Simulation summary

Formula	System	Method	Remark	Rising-edge energy at 0.25 Mb in the O K-edge absorption spectrum [eV]	O K-edge absorption centroid position in the 528–548 eV window [eV]	Oxygen K-edge absorption peak energy (1st of 3 peaks) [eV]	E_peak (O K-edge XAS, 2nd of 3 peaks) [eV]	Position of the 3rd of 3 oxygen K-edge X-ray absorption peaks [eV]
a-InGaZnO4	O atom (neighbours Zn at 2.02 Å (which has 4 O), In at 2.11 Å (5 O), In at 2.12 Å (5 O), In at 2.27 Å (5 O); 2.54 Å from the defect) at an O vacancy (charge +2; the missing O was bonded to 3 In; nearest metals In at 2.1 Å, In at 2.2 Å, In at 2.2 Å, Zn at 3.0 Å and In at 3.2 Å), broadened by 1 eV, energy scale aligned to the experimental peak of ZnO	LAK with a full core hole on r2SCAN geometries	such values missed their lab check; a learned potential made the glass	531.51	538.25	533.4	536.8	542.5